Calculations on ordered Al1.5In0.5NAs in No. 156 with MACE-MPA-0 (machine-learned potential) (remark: doubtful: the cell and its end members may not have kept one structure) yield an energy relative to the composition-weighted average of Al2NAs and In2NAs in their P3m1 forms of 29.09 meV/atom.